Simulation summary

Task: estimate the DFT-r2SCAN result for Y6Ir2In (Immm).
Answer: permittivity at 633 nm (ε1) -0.28 and permittivity at 633 nm (ε2) 19

Task: estimate the DFT-r2SCAN result for BaRhIn$_4$ (Pmma).
Answer: permittivity at 633 nm (ε1) -5.0 and permittivity at 633 nm (ε2) 25